DFT results

| Formula | Symmetry | Case | Functional | V/N [Å³ per atom] |
|---|---|---|---|---|
| MgScTi4Co6 | I4/mmm | at 10 GPa | PBEsol | 12.4 |
| ZrPdAuIn | F-43m | +1% biaxial strain in the (111) plane | PBEsol | 18.4 |